Simulation summary

Task: estimate the r2SCAN+rVV10 result for monoclinic C8H3Cl2FN2 in P2_1/c.
Answer: conduction-band density-of-states effective mass 14 m0, 300 K effective density of conduction-band states N_C 1.4e+21 cm^-3, CB1–CB2 separation 0.00 eV, hole mass 3.1 m0, hole DOS effective mass 5.3 m0 and 300 K effective density of valence-band states N_V 3.1e+20 cm^-3

Task: estimate the r2SCAN result for Mg3Pd2Au3 in Pmmm.
Answer: ρλ along the worst axis 13.1 ×10⁻¹⁶ Ω m²